According to r²SCAN, TiMnAl2 [P4/mmm] has a computed bandgap energy of 0.0 eV. At the HSE06 level, a (110)-oriented O4PtSn surface [I41md] (11.6 Å thin film) shows a computed bandgap energy of 1.8 eV.